Q: What does EAM (force field) give for FePt2Ni8 (space group C2/m)?
A: The V/N is 11.3 Å3/atom.

Task: estimate the r²SCAN result for Tl8Al (space group C2/m).
Answer: V/N 28.9 Å3/atom

Q: What does PET-OMat-S (machine-learned potential) give for Tl2VCl3F3 (space group Fmm2)?
A: The V/N is 24.7 Å3/atom.

Task: estimate the PET-OMat-S (machine-learned potential) result for CaAgPb2 (space group P4/nmm).
Answer: V/N 27.3 Å3/atom

Task: estimate the PET-OMat-S (machine-learned potential) result for Ni8Cu (space group I4/mmm).
Answer: V/N 10.9 Å3/atom

Task: estimate the GGA-PBEsol result for HfIr2In (space group I4/mmm).
Answer: V/N 16.6 Å3/atom

Q: What does GGA-PBEsol give for PbGe8C (space group Cm)?
A: The V/N is 22.2 Å3/atom.

Q: What does PET-OMat-S (machine-learned potential) give for ZrTiPt10 (space group C2/m)?
A: The V/N is 15.9 Å3/atom.